- defect chalcopyrite CdAl2Se4 in I-4: PET-OMAD-S (machine-learned potential) elastic modulus C44 28.29 GPa, Poisson's ratio νH in the Hill approximation 0.265, polycrystalline longitudinal sound velocity 3.711 km/s, polycrystalline shear wave velocity 2.098 km/s, θD from the mean sound velocity 236.7 K
- Hf2ZrC2N in P3m1: r2SCAN frequency of the lowest Γ-point optical mode (negative values denote imaginary frequencies) 110.4 cm⁻¹